DFT results

Within r²SCAN + one-dimensional multiphonon theory with HSE06 coupling, vanadium incorporated on the silicon sublattice in β-Si3N4 (total spin moment of 1 μB in the 0 charge state and 2 μB in the -1 charge state) (remark: from an extrapolated curve; other routes probably dominate; depends on where the coupling is taken; such values missed their lab check badly, and real capture can be far faster) is found to have a hole capture cross-section σp at 300 K via direct multiphonon emission, defect charge q = -1 before capture of 1.6e-20 cm².
The point defect Ni_Hf in monoclinic HfO2 (space group P21/c) (total spin moment of 1 μB in the +1 charge state and 2 μB in the 0 charge state) was studied in r²SCAN + one-dimensional multiphonon theory with HSE06 coupling (remark: the same atoms are lower as another defect; the spin is unsure; a lower electronic state was found; the host also self-traps holes; such values missed their lab check badly, and real capture can be far faster), where its hole capture cross-section σp at 300 K via direct multiphonon emission, defect charge q = 0 before capture equals 4.3e-16 cm².
Within HSE06 + one-dimensional multiphonon theory, the point defect F_N in wurtzite GaN (space group P63mc) (total spin moment of 1 μB in the +1 charge state and 0 μB in the 0 charge state) (remark: one charge is never the lowest (negative U); near or past the s-wave limit, so it only shows fast capture; such values missed their lab check badly, and real capture can be far faster) is found to have a direct multiphonon electron capture cross-section at 300 K, charge state +1 of 2.1e-12 cm², a direct multiphonon electron capture cross-section at 150 K, charge state +1 of 4.2e-12 cm², a direct multiphonon electron capture cross-section at 450 K, charge state +1 of 1.4e-12 cm², an electron capture coefficient Cn at 300 K by direct multiphonon capture, initial charge state +1 of 5.6e-05 cm³/s and an Eσ for electron capture near 300 K, initial charge state q = +1 of -0.03 eV.
The point defect Ir_i in 4H-SiC (total spin moment of 0 μB in the +3 charge state and 1 μB in the +2 charge state) was studied in HISS + one-dimensional multiphonon theory with HSE06 coupling (remark: one charge is never the lowest (negative U); the repulsion is overstated; such values missed their lab check badly, and real capture can be far faster), where its hole capture cross-section σp at 300 K via direct multiphonon emission, defect charge q = +2 before capture equals 2.3e-23 cm².
Within DD-r²SCAN + one-dimensional multiphonon theory with HSE06 coupling, the point defect C_O in alpha-quartz SiO2 (total spin moment of 2 μB in the 0 charge state and 1 μB in the -1 charge state) (remark: from an extrapolated curve; depends on where the coupling is taken; such values missed their lab check badly, and real capture can be far faster) is found to have a direct multiphonon electron capture cross-section at 300 K, charge state 0 of 1.9e-22 cm².
The point defect Rh_Ga in InGaZnO4 (space group P2/m) (ordered cation arrangement, net magnetization 2 μB (q = 0), 1 μB (q = -1)) was studied in HSE06 + one-dimensional multiphonon theory (remark: other routes probably dominate; such values missed their lab check badly, and real capture can be far faster), where its direct multiphonon electron capture cross-section at 300 K, charge state 0 equals 3.7e-21 cm², its direct multiphonon electron capture cross-section at 150 K, charge state 0 equals 1.6e-23 cm², its direct multiphonon electron capture cross-section at 450 K, charge state 0 equals 3e-20 cm², its electron capture coefficient Cn at 300 K by direct multiphonon capture, initial charge state 0 equals 8.6e-14 cm³/s and its Eσ for electron capture near 300 K, initial charge state q = 0 equals 0.16 eV.
The point defect Te_O in β-Ga2O3 (O site, CN = 3 (Ga), d_avg = 1.91 Å, M = 1 μB (q = +1), 0 μB (q = 0)) was studied in HISS + one-dimensional multiphonon theory with HSE06 coupling (remark: one charge is never the lowest (negative U); the host also self-traps holes; from an extrapolated curve; such values missed their lab check badly, and real capture can be far faster), where its hole capture cross-section σp at 300 K via direct multiphonon emission, defect charge q = 0 before capture equals 7.5e-22 cm².
Si_i–Sn_Si in c-Si (total spin moment of 1 μB in the +1 charge state and 0 μB in the 0 charge state, with a metastable structure in the +1 charge state) was studied in HSE06 + one-dimensional multiphonon theory (remark: one charge is never the lowest (negative U); it has rearranged away from the named sites; the pair isn't bound at some charges; one vibration describes it poorly; from an extrapolated curve; such values missed their lab check badly, and real capture can be far faster), where its hole capture cross-section σp at 300 K via direct multiphonon emission, defect charge q = 0 before capture equals 2.2e-15 cm², its hole capture cross-section σp at 150 K via direct multiphonon emission, defect charge q = 0 before capture equals 9.3e-16 cm², its hole capture cross-section σp at 450 K via direct multiphonon emission, defect charge q = 0 before capture equals 3.6e-15 cm², its hole capture coefficient Cp at 300 K by direct multiphonon capture, initial charge state 0 equals 3.4e-08 cm³/s and its activation energy of the hole capture cross section near 300 K for charge state 0 equals 0.03 eV.